Simulation summary

r2SCAN ΔSCF on r2SCAN+rVV10 geometries run on clean Ru(0001) surface, surface Ru atom (bonded to H and 9 Ru; level with the adsorbate-free surface's top heavy atom; one of 3 alike) beside reacted HBr (split into Br (on Ru) and H (on Ru)), coverage 0.99 per nm² (remark: other products may be lower) finished: core-level Ru 3d5/2 binding energy (from the Fermi level, calibrated to one measured line) = 279.68 eV, core-level Ru 3d5/2 binding-energy shift (relative to the substrate's own line) = -0.31 eV, initial-state part of the Ru 3d5/2 shift (relative to the substrate's own line) = -0.24 eV, final-state (screening) part of the Ru 3d5/2 shift (relative to the substrate's own line) = -0.07 eV